DFT results

## Hg2InSe (#12), (010) surface, d_slab = 10.2 Å
PBEsol results
CBM depth below vacuum: 4.5 eV

## zinc-blende ZnS (F-43m), Ir substituting for Zn, 1 in 16
MACE-MPA-0 (machine-learned potential) results
substitution energy: 3.5 eV

## Al5Sb3Te3 (#25), neutral Sb monovacancy (site 2 of 2), supercell size: 44 atoms
r2SCAN results
avg. 1NN radial relaxation around the defect (+ outward, − inward): -0.165 Å
maximum host-atom displacement Δr_max: 0.692 Å

## Ba6CaMg (#139), (100) surface, d_slab = 15.9 Å
HSE06 results
work function: 2.5 eV

## Y5Rh2Au (#69), substitutional Cd impurity at the Au site, 1-in-4 replacement
r2SCAN results
unit-cell parameter a: 10.76 Å
b lattice parameter: 10.77 Å
cell length c: 13.59 Å
avg. dopant–NN distance (10 neighbors): 3.297 Å
atomic volume change ΔΩ/Ω0: 1.071 %

## Cd2HgSSeTe (#5)
r2SCAN results
average electron effective mass: 0.05 m_0

## Mg2RhNiSb2 (Ibam), (010) surface, 12.4 Å film
r2SCAN results
work function: 3.8 eV

## CsLaSTe (R3m), (11-20) surface, 6.7 Å film
PBEsol results
E_surf: 0.5 J m-2

## CsRbIn2O2 (Cm)
PBEsol results
hole eff. mass (directional harmonic avg.): 1.042 m_0
Voigt–Reuss–Hill shear modulus: 13.85 GPa
E_VRH: 34.73 GPa
Poisson's ratio (Voigt–Reuss–Hill average): 0.254
speed of sound (longitudinal, polycrystalline): 2.848 km/s

## γ-ZrH (P42/mmc), (101) surface, 10.8 Å film
r2SCAN+rVV10 results
remark: doubtful: it includes the strain energy of another functional's geometry
E_surf: 1.8 J m-2

## Pd3Te2 (Ibam)
r2SCAN results
unit-cell parameter a: 6.560 Å
b lattice parameter: 10.96 Å
cell length c: 5.565 Å
mass density: 9.533 g/cm3
average nearest-neighbor distance ⟨dNN⟩: 2.655 Å
minimum nearest-neighbour distance: 2.647 Å
experiment: Pd3Te2 (Rh3Te2 type, Cmcm): density = 9.87 g/cm³ (X-ray density, X-ray diffraction)

## InGaTeS5 (#1)
WC results
remark: doubtful: it includes the strain energy of another functional's geometry
enthalpy of formation: -0.3 eV atom⁻¹

## Cs2MnSnTe4 (#70), (001) surface, d_slab = 19.0 Å
PBEsol results
magnetic moment per atom: 0.6 μB per atom

## CaVB4 (#191), substitutional Nb impurity at the vanadium site, 1-in-4 replacement
optB88-vdW results
remark: doubtful: it includes the strain energy of another functional's geometry
substitution energy: 0.0 eV

## palmierite-type Ba3Nb2O8 (R-3m), Zr substituting for Ba (4-fold site), 1 in 6
EV93 results
remark: doubtful
total spin moment ms of the cell: 2.01 μB

## Hg4Zn3Se2Te5 (#8), substitutional Li impurity at the Hg site (site 3 of 4), 1-in-12 replacement
r2SCAN results
substitution energy: -1.3 eV

## Ge3Bi10Se2Te21 (#143), well-separated dopants
B3LYP results
remark: doubtful: it includes the strain energy of another functional's geometry
binding energy Eb of the defect pair (negative for attraction): -0.156 eV

## In3AlN4 (#6), substitutional Hg impurity at the Al site (site 1 of 2), 1-in-4 replacement
r2SCAN results
total spin moment ms of the cell: 0.997 μB
maximum site-projected spin moment: 0.365 μB

## Sc2CoAl8 (P4/mmm)
N12 results
density of electronic states g(E) within roughly 0.4 eV on either side of the Fermi level: 0.341 states/eV per atom

## AgSnBi (#107), (100) surface, d_slab = 8.4 Å
r2SCAN+D3(BJ)-ATM results
work function: 4.1 eV

## YZr3Al8 (#156), substitutional vanadium impurity at the Zr site (next to 12 Al, 3 Y and 1 Zr), 1-in-9 replacement
PBEsol results
density of electronic states g(E) within roughly 0.4 eV on either side of the Fermi level: 0.427 states/eV per atom
spin polarization around the Fermi energy: -0.30 %
total spin moment ms of the cell: 2.16 μB
maximum site-projected spin moment: 1.864 μB

## Ca2Zn7Al (#115), neutral Ca monovacancy, supercell size: 30 atoms
HSE06 results
density of electronic states g(E) within roughly 0.4 eV on either side of the Fermi level: 0.431 states/eV per atom

## Ba6PtS5 (#12), (010) surface, d_slab = 13.4 Å
HSE06 results
computed minimum direct energy gap: 2.775 eV

## Sr2Ag4SbAs3 (P-4m2), neutral Sr vacancy, 30-atom cell
HSE06 results
density of electronic states g(E) within roughly 0.4 eV on either side of the Fermi level: 0.267 states/eV per atom